Computed values

r²SCAN run on Sc2NbRu3 (Cmmm) finished: bare Drude plasma energy = 5.25 eV, minimum unscreened ħω_p over polarizations = 4.69 eV, ħω of the lowest plasmon = 11.51 eV, αs (opaque sample) = 44 %, daylight transmittance of a 10 nm film = 17 %, spectral width of the hyperbolic regime = 0.00 eV
r²SCAN run on Mg3Zr12Zn (P4/mmm) finished: bare Drude plasma energy = 2.55 eV, ħω of the lowest plasmon = 15.74 eV, LSPR quality factor −ε′/ε″ (λ = 633 nm) = 0.26, αs (opaque sample) = 37 %, daylight transmittance of a 10 nm film = 23 %, spectral width of the hyperbolic regime = 0.00 eV
r²SCAN run on Ga3 Ta1 (Imm2) finished: bare Drude plasma energy = 6.54 eV, minimum unscreened ħω_p over polarizations = 5.80 eV, ħω of the lowest plasmon = 15.30 eV, αs (opaque sample) = 40 %, daylight transmittance of a 10 nm film = 18 %, spectral width of the hyperbolic regime = 0.00 eV
r²SCAN run on La2 Ni3 Zn2 (C2/m) finished: bare Drude plasma energy = 3.56 eV, minimum unscreened ħω_p over polarizations = 2.51 eV, ħω of the lowest plasmon = 11.76 eV, LSPR quality factor −ε′/ε″ (λ = 633 nm) = 0.08, αs (opaque sample) = 42 %, daylight transmittance of a 10 nm film = 27 %
r²SCAN run on Au15 Ca2 Sb2 (R-3m) finished: bare Drude plasma energy = 4.06 eV, minimum unscreened ħω_p over polarizations = 3.47 eV, LSPR quality factor −ε′/ε″ (λ = 633 nm) = 0.67, αs (opaque sample) = 33 %, daylight transmittance of a 10 nm film = 31 %, spectral width of the hyperbolic regime = 0.00 eV
r²SCAN run on Cu1 S1 Se1 (Pmn2₁) finished: bare Drude plasma energy = 4.65 eV, minimum unscreened ħω_p over polarizations = 4.18 eV, ħω of the lowest plasmon = 19.55 eV, αs (opaque sample) = 52 %, daylight transmittance of a 10 nm film = 67 %, spectral width of the hyperbolic regime = 0.00 eV
r²SCAN run on In2 La1 Mg1 (Cmcm) finished: bare Drude plasma energy = 3.45 eV, minimum unscreened ħω_p over polarizations = 2.97 eV, ħω of the lowest plasmon = 11.34 eV, LSPR quality factor −ε′/ε″ (λ = 633 nm) = 0.06, αs (opaque sample) = 41 %, daylight transmittance of a 10 nm film = 20 %
r²SCAN run on Ba4 Nb3 O12 Sc1 (Im-3m) finished: bare Drude plasma energy = 3.06 eV, ħω of the lowest plasmon = 1.52 eV, width of the transparent region above the plasmon frequency = 2.65 eV, αs (opaque sample) = 71 %, daylight transmittance of a 10 nm film = 97 %, mean interband ε″ (800–2500 nm) = 0.79
r²SCAN run on Al5 Co1 (I4/mcm) finished: bare Drude plasma energy = 2.68 eV, minimum unscreened ħω_p over polarizations = 2.34 eV, ħω of the lowest plasmon = 17.08 eV, αs (opaque sample) = 41 %, daylight transmittance of a 10 nm film = 13 %, spectral width of the hyperbolic regime = 0.00 eV
r²SCAN run on Al1 Ca3 Zn3 (Cmcm) finished: bare Drude plasma energy = 3.48 eV, minimum unscreened ħω_p over polarizations = 2.25 eV, ħω of the lowest plasmon = 11.05 eV, LSPR quality factor −ε′/ε″ (λ = 633 nm) = 0.88, αs (opaque sample) = 32 %, daylight transmittance of a 10 nm film = 34 %
r²SCAN run on Zr2Au6In (C2/m) finished: bare Drude plasma energy = 3.61 eV, minimum unscreened ħω_p over polarizations = 3.20 eV, ħω of the lowest plasmon = 11.71 eV, αs (opaque sample) = 44 %, daylight transmittance of a 10 nm film = 20 %, spectral width of the hyperbolic regime = 0.00 eV
r²SCAN run on Si4 Ti3 (Cmcm) finished: bare Drude plasma energy = 2.89 eV, minimum unscreened ħω_p over polarizations = 2.19 eV, ħω of the lowest plasmon = 19.09 eV, αs (opaque sample) = 44 %, daylight transmittance of a 10 nm film = 23 %, spectral width of the hyperbolic regime = 0.00 eV